Relaxed structures from a DFT study of the aqueous cleavage of the Si-H bond of SiF3-H by water; 3 further explicit waters

They can include metastable forms and fragments. Learned potentials proposed many of the starting structures.

The products' complex (3 F, 9 H, 4 O and 1 Si atoms, singlet), relaxed in B3LYP-D4 in a continuum of water:
17
pbc="F F F"
F -0.814 1.374 -1.584
Si 0.494 1.538 -0.7
F 1.59 2.199 -1.642
F 0.172 2.628 0.409
H -1.949 0.728 1.627
O 0.922 0.129 -0.117
O 2.833 -0.309 1.523
O -0.661 -2.204 -0.342
O -2.848 -1.056 -1.647
H 2.739 0.21 2.338
H -0.082 -1.424 -0.214
H 1.696 -0.023 0.537
H -2.575 -0.132 -1.751
H -2.091 -1.476 -1.177
H -0.908 -2.476 0.555
H 3.696 -0.049 1.159
H -2.215 0.346 1.025
